DFT results

PBE run on TiWAlC [P-3m1], neutral C interstitial, 32-atom cell finished: DOS within ~0.4 eV of EF = 0.374 states/eV per atom
PBE run on NbSF2 [P4/mmm] finished: DOS within ~0.4 eV of EF = 0.484 states/eV per atom
r2SCAN+rVV10 run on HfSTe [P-6m2] finished: DOS within ~0.4 eV of EF = 0.474 states/eV per atom
PBE run on TiHfN2 [P4/mmm], C_N center (next to 2 Hf and 4 Ti), doped with 6.25% carbon finished: DOS within ~0.4 eV of EF = 0.383 states/eV per atom